First-principles data

compound & space group & method & elastic Debye temperature [K] \\
\hline
ZrV3B4 & #25 & GGA-PBEsol & 865.9 \\
PtTe5 & P2/m & HSEsol & 199.6 \\